First-principles data

compound & space group & theory & result \\
\hline
KCoRhF6 & P312, no. 149 & r2SCAN+U & field gradient Vzz (K) -2.31 ×10²¹ V/m²; field gradient's asymmetry (K) 0.00; quadrupole coupling size (K) 3.36 MHz; highest NQR line (K) 1.68 MHz; field gradient Vzz (Co) 9.68 ×10²¹ V/m²; field gradient's asymmetry (Co) 0.00 \\
LaYCu2Bi4 & P4mm & r2SCAN+rVV10 & field gradient Vzz (La) -0.10 ×10²¹ V/m²; field gradient's asymmetry (La) 0.00; quadrupole coupling size (La) 0.508 MHz; highest NQR line (La) 0.109 MHz; field gradient Vzz (Y) -1.61 ×10²¹ V/m²; field gradient's asymmetry (Y) 0.00 \\
Sr2LaIrO6 & R-3, no. 148 & r2SCAN & field gradient Vzz (Sr) 4.66 ×10²¹ V/m²; field gradient's asymmetry (Sr) 0.00; quadrupole coupling size (Sr) 34.4 MHz; highest NQR line (Sr) 5.73 MHz; field gradient Vzz (La) 12.0 ×10²¹ V/m²; field gradient's asymmetry (La) 0.00 \\
La3Pd6Ag2 & Im-3m, no. 229 & r2SCAN & field gradient Vzz (La) 6.44 ×10²¹ V/m²; field gradient's asymmetry (La) 0.00; quadrupole coupling size (La) 32.1 MHz; highest NQR line (La) 6.88 MHz; field gradient Vzz (Pd) 12.6 ×10²¹ V/m²; field gradient's asymmetry (Pd) 0.98 \\